Calculated properties

1. Te–Ir pair (neutral atoms, isolated), lowest electronic state found, classical scattering by the repulsive part of the potential, by centre-of-mass energy: scalar-relativistic Hartree-Fock (remark: not checked against measurements) momentum-transfer cross section at 100 eV 5.81 Å², momentum-transfer cross section at 300 eV 3.82 Å², momentum-transfer cross section at 1000 eV 2.20 Å², momentum-transfer cross section at 3000 eV 1.24 Å²
2. He–Hf pair (neutral atoms, isolated), lowest electronic state found, classical scattering by the repulsive part of the potential, by centre-of-mass energy: scalar-relativistic ωB97M-V (remark: not checked against measurements) momentum-transfer cross section at 100 eV 1.73 Å², momentum-transfer cross section at 300 eV 0.889 Å², momentum-transfer cross section at 1000 eV 0.381 Å², momentum-transfer cross section at 3000 eV 0.154 Å²
3. an isolated pair of neutral Al and Fe atoms, lowest electronic state found, classical scattering by the repulsive part of the potential, by centre-of-mass energy: scalar-relativistic MP2 (remark: not checked against measurements; less sure, as one determinant describes the pair poorly; far from CCSD(T), as second order isn't enough) momentum-transfer cross section at 100 eV 2.85 Å², momentum-transfer cross section at 300 eV 1.70 Å², momentum-transfer cross section at 1000 eV 0.798 Å², momentum-transfer cross section at 3000 eV 0.364 Å²
4. Co + Co system (two neutral atoms in free space), lowest electronic state found, classical scattering by the repulsive part of the potential, by centre-of-mass energy: scalar-relativistic PBE0 (remark: not checked against measurements) momentum-transfer cross section at 100 eV 3.04 Å², momentum-transfer cross section at 300 eV 1.90 Å², momentum-transfer cross section at 1000 eV 1.04 Å², momentum-transfer cross section at 3000 eV 0.558 Å²
5. an isolated pair of neutral Mn and Tl atoms, lowest electronic state found, classical scattering by the repulsive part of the potential, by centre-of-mass energy: scalar-relativistic CCSD(T) (remark: not checked against measurements) momentum-transfer cross section at 100 eV 4.87 Å², momentum-transfer cross section at 300 eV 2.97 Å²
6. C–Cr pair (neutral atoms, isolated), lowest electronic state found, classical scattering by the repulsive part of the potential, by centre-of-mass energy: scalar-relativistic LDA (remark: not checked against measurements) momentum-transfer cross section at 100 eV 1.80 Å², momentum-transfer cross section at 300 eV 1.06 Å², momentum-transfer cross section at 1000 eV 0.480 Å², momentum-transfer cross section at 3000 eV 0.194 Å²
7. K–Au pair (neutral atoms, isolated), lowest electronic state found, classical scattering by the repulsive part of the potential, by centre-of-mass energy: scalar-relativistic CCSD(T) (remark: not checked against measurements; less sure, as one determinant describes the pair poorly) momentum-transfer cross section at 3000 eV 0.794 Å²
8. F–Kr pair (neutral atoms, isolated), lowest electronic state found, classical scattering by the repulsive part of the potential, by centre-of-mass energy: scalar-relativistic r2SCAN (remark: not checked against measurements) momentum-transfer cross section at 100 eV 2.71 Å², momentum-transfer cross section at 300 eV 1.64 Å², momentum-transfer cross section at 1000 eV 0.794 Å², momentum-transfer cross section at 3000 eV 0.355 Å²
9. Zr–Pd pair (neutral atoms, isolated), lowest electronic state found, classical scattering by the repulsive part of the potential, by centre-of-mass energy: scalar-relativistic ωB97M-V (remark: not checked against measurements) momentum-transfer cross section at 100 eV 4.58 Å², momentum-transfer cross section at 300 eV 3.03 Å², momentum-transfer cross section at 1000 eV 1.77 Å², momentum-transfer cross section at 3000 eV 0.942 Å²
10. He–Re pair (neutral atoms, isolated), lowest electronic state found, classical scattering by the repulsive part of the potential, by centre-of-mass energy: scalar-relativistic LDA (remark: not checked against measurements) momentum-transfer cross section at 100 eV 1.69 Å², momentum-transfer cross section at 300 eV 0.902 Å², momentum-transfer cross section at 1000 eV 0.392 Å², momentum-transfer cross section at 3000 eV 0.157 Å²
11. Ne–P pair (neutral atoms, isolated), lowest electronic state found, classical scattering by the repulsive part of the potential, by centre-of-mass energy: scalar-relativistic MP2 (remark: not checked against measurements) momentum-transfer cross section at 100 eV 2.21 Å², momentum-transfer cross section at 300 eV 1.29 Å², momentum-transfer cross section at 1000 eV 0.547 Å², momentum-transfer cross section at 3000 eV 0.217 Å²
12. Kr–Cd pair (neutral atoms, isolated), lowest electronic state found, classical scattering by the repulsive part of the potential, by centre-of-mass energy: scalar-relativistic LDA (remark: not checked against measurements) momentum-transfer cross section at 100 eV 4.88 Å², momentum-transfer cross section at 300 eV 3.08 Å², momentum-transfer cross section at 1000 eV 1.74 Å², momentum-transfer cross section at 3000 eV 0.904 Å²
13. an isolated pair of neutral B and C atoms, lowest electronic state found, classical scattering by the repulsive part of the potential, by centre-of-mass energy: scalar-relativistic MP2 (remark: not checked against measurements; less sure, as one determinant describes the pair poorly) momentum-transfer cross section at 100 eV 1.05 Å², momentum-transfer cross section at 300 eV 0.449 Å², momentum-transfer cross section at 1000 eV 0.156 Å², momentum-transfer cross section at 3000 eV 0.0469 Å²
14. an isolated pair of neutral P and Ga atoms, lowest electronic state found, classical scattering by the repulsive part of the potential, by centre-of-mass energy: scalar-relativistic PBE0 (remark: not checked against measurements) momentum-transfer cross section at 100 eV 3.10 Å², momentum-transfer cross section at 300 eV 1.83 Å², momentum-transfer cross section at 1000 eV 0.951 Å², momentum-transfer cross section at 3000 eV 0.445 Å²
15. an isolated pair of neutral P atoms, lowest electronic state found, classical scattering by the repulsive part of the potential, by centre-of-mass energy: scalar-relativistic r2SCAN (remark: not checked against measurements) momentum-transfer cross section at 100 eV 3.02 Å², momentum-transfer cross section at 300 eV 1.60 Å², momentum-transfer cross section at 1000 eV 0.727 Å², momentum-transfer cross section at 3000 eV 0.298 Å²
16. Si–Ta pair (neutral atoms, isolated), lowest electronic state found, classical scattering by the repulsive part of the potential, by centre-of-mass energy: scalar-relativistic MP2 (remark: not checked against measurements; less sure, as one determinant describes the pair poorly) momentum-transfer cross section at 100 eV 3.92 Å², momentum-transfer cross section at 300 eV 2.41 Å², momentum-transfer cross section at 1000 eV 1.24 Å²
17. Mn–Re pair (neutral atoms, isolated), lowest electronic state found, classical scattering by the repulsive part of the potential, by centre-of-mass energy: scalar-relativistic r2SCAN (remark: not checked against measurements) momentum-transfer cross section at 100 eV 3.86 Å², momentum-transfer cross section at 300 eV 2.59 Å², momentum-transfer cross section at 1000 eV 1.53 Å², momentum-transfer cross section at 3000 eV 0.849 Å²
18. Cl–Fe pair (neutral atoms, isolated), lowest electronic state found, classical scattering by the repulsive part of the potential, by centre-of-mass energy: scalar-relativistic MP2 (remark: not checked against measurements; less sure, as one determinant describes the pair poorly) momentum-transfer cross section at 100 eV 2.93 Å², momentum-transfer cross section at 300 eV 1.78 Å², momentum-transfer cross section at 1000 eV 0.926 Å², momentum-transfer cross section at 3000 eV 0.435 Å²
19. K–Kr pair (neutral atoms, isolated), lowest electronic state found, classical scattering by the repulsive part of the potential, by centre-of-mass energy: scalar-relativistic ωB97M-V (remark: not checked against measurements) momentum-transfer cross section at 100 eV 4.56 Å², momentum-transfer cross section at 300 eV 2.54 Å², momentum-transfer cross section at 1000 eV 1.20 Å², momentum-transfer cross section at 3000 eV 0.576 Å²
20. an isolated pair of neutral C and Ga atoms, lowest electronic state found, classical scattering by the repulsive part of the potential, by centre-of-mass energy: scalar-relativistic CCSD(T) (remark: not checked against measurements) momentum-transfer cross section at 100 eV 2.12 Å², momentum-transfer cross section at 300 eV 1.15 Å², momentum-transfer cross section at 1000 eV 0.547 Å², momentum-transfer cross section at 3000 eV 0.226 Å²
21. Ba–Pt pair (neutral atoms, isolated), lowest electronic state found, classical scattering by the repulsive part of the potential, by centre-of-mass energy: scalar-relativistic CCSD(T) (remark: not checked against measurements; less sure, as one determinant describes the pair poorly) momentum-transfer cross section at 1000 eV 2.28 Å², momentum-transfer cross section at 3000 eV 1.28 Å²
22. C–Nb pair (neutral atoms, isolated), lowest electronic state found, classical scattering by the repulsive part of the potential, by centre-of-mass energy: scalar-relativistic PBE0 (remark: not checked against measurements) momentum-transfer cross section at 100 eV 2.41 Å², momentum-transfer cross section at 300 eV 1.44 Å², momentum-transfer cross section at 1000 eV 0.673 Å², momentum-transfer cross section at 3000 eV 0.293 Å²
23. Xe–Os pair (neutral atoms, isolated), lowest electronic state found, classical scattering by the repulsive part of the potential, by centre-of-mass energy: scalar-relativistic Hartree-Fock (remark: not checked against measurements) momentum-transfer cross section at 100 eV 5.98 Å², momentum-transfer cross section at 300 eV 3.88 Å², momentum-transfer cross section at 1000 eV 2.22 Å², momentum-transfer cross section at 3000 eV 1.24 Å²
24. Ge–Tl pair (neutral atoms, isolated), lowest electronic state found, classical scattering by the repulsive part of the potential, by centre-of-mass energy: scalar-relativistic CCSD(T) (remark: not checked against measurements) momentum-transfer cross section at 100 eV 4.87 Å², momentum-transfer cross section at 300 eV 3.19 Å²